triclinic MgSO$_{3}$·5H$_{2}$O (space group P1) by r²SCAN+rVV10 → D$_{calc}$ 1.86 g/cm^3, energy relative to competing phases 31 meV/atom, E$_{coh}$ per atom 3.88 eV/atom
rhombohedral K$_{2}$AgCuF$_{6}$ (space group R3) by r2SCAN → atomic volume 16 Å³ per atom
orthorhombic Cs$_{5}$FeO$_{3}$I (space group Amm2) by PBE → largest local moment 2.95 μ_B, magnetization 0.00 T, lowest energy among non-FM spin configurations, referenced to FM -1 meV per magnetic atom
orthorhombic Na$_{2}$AuAs (space group Cmcm) by r2SCAN → atomic volume 22 Å³ per atom
trigonal cobalt hexafluorosilicate (space group P312) by r²SCAN+U → formation energy from the elements -3.0 eV/atom
cubic LaAc$_{3}$Fe$_{4}$O$_{12}$ (space group Im$\bar{3}$), double counting: following, kelvin: 600 by PBEsol+DMFT at 600 K, paramagnetic → PM-state E$_{gap}$ (DMFT) 2.3 eV, largest long-lived local moment along one axis in paramagnetic DMFT 4.6 μ_B, maximum instantaneous local moment along a single axis (DMFT) 4.64 μ_B
BaCaPb (space group Pnma) by r²SCAN+rVV10 → modulus of elasticity in shear 19 GPa, Young's modulus 47 GPa
orthorhombic LiCaF$_{3}$ (space group Cmcm) by HSE06 → computed band gap 10.3 eV
C3Se2Cl4 (space group P21/m) by r²SCAN+rVV10 → formation energy from the elements 0.0 eV/atom
tetragonal KCuTe (space group P4/nmm) by HSE06 → computed band gap 1.8 eV
monoclinic CuFe$_{2}$S$_{3}$ (space group Cc) by r²SCAN linear response → magnon bandwidth from linear-response theory 229 meV, linear-response Curie–Weiss temperature Θ$_{CW}$ -794 K, linear-response magnon speed 60.7 km/s
orthorhombic NaYbAu$_{2}$ (space group Cmcm) by PBE → formation energy from the elements -0.6 eV/atom
VSbO4 (space group P1) by r²SCAN+rVV10 → atomic volume 12 Å³ per atom
orthorhombic MgTaS$_{3}$ (space group Cmcm) by PBE → formation energy from the elements -1.0 eV/atom
CaFe2SnO6 (space group C2/c) by r2SCAN → largest local moment 3.54 μ_B, magnetization 0.00 T, lowest energy among non-FM spin configurations, referenced to FM -279 meV per magnetic atom
orthorhombic Ba$_{4}$NI$_{4}$F (space group I222) by HSE06, on r²SCAN+rVV10's cells → HSE06 band gap pressure coefficient -140 meV per GPa, HSE06 band gap volume deformation potential 3.52 eV